Formula; Case; Functional; Remark; Result
bare m-ZrO₂(001) surface; ordered monolayer of the sulfonic acid C10H5F17O3S (R-SO3H → RSO3* + H*, R = 1H,1H,2H,2H-perfluorodecyl, H* on a surface anion); r2SCAN+rVV10 on rev-vdW-DF2 geometries; "this kind of calculation missed its lab check; at one density or more, includes a rearrangement of the surface"; surface coverage that minimizes the energy per molecule (out of 1.86, 2.48 and 3.73) 1.86 molecules/nm²
bare Ag(111); ordered monolayer of the phosphonic acid C11H23O3P (R-PO(OH)2 → RPO3H* + ½ H2, R = undec-10-enyl); r2SCAN+rVV10 on rev-vdW-DF2 geometries; this kind of calculation missed its lab check; surface coverage that minimizes the energy per molecule (out of 3.47, 3.97 and 4.63) 3.97 molecules/nm²
clean rutile SnO₂ (110) surface; ordered monolayer of the carboxylic acid C8H8O2 (R-COOH → RCOO* + H*, R = benzyl, H* on a surface anion); BEEF-vdW on rev-vdW-DF2 geometries; "this kind of calculation missed its lab check; sensitive to the slab's thickness; at one density or more, not every molecule is bonded to the surface; at one density or more, protons moved, so the layer isn't quite the equation's product"; surface coverage that minimizes the energy per molecule (out of 2.33, 3.11 and 4.66) 2.33 molecules/nm²